At the HSE level, a threefold-coordinated Si atom with one dangling bond and three Si neighbours, near the interface between Al₂O₃ and Si(001) (0.5 Å into the Si from interface 2, the lower (001) face of Si against Al2O3, total charge 0, reaction: among the atoms of Si• + HCl, a step that breaks O-H) (remark: one path at one site in one model; an end point may not be fully relaxed; the path dips below its end; not checked against measurements) shows a final-state energy, E_FS, with the bare neutral dangling bond and HCl in the gas phase as the energy zero of 0.59 eV.
At the HSE level, a near-interface Ga dangling bond with three N back-bonds at SiO₂ on both polar faces of GaN (0.7 Å into the GaN from interface 1, the Ga face, (0001), of GaN against SiO2, total charge 0, reaction: Ga• + HCl → Ga-Cl + H) (remark: one path at one site in one model; the released atom ends up bonded, not free; an end point may not be fully relaxed; not checked against measurements) shows a final-state energy, E_FS, with the bare neutral dangling bond and HCl in the gas phase as the energy zero of 1.31 eV.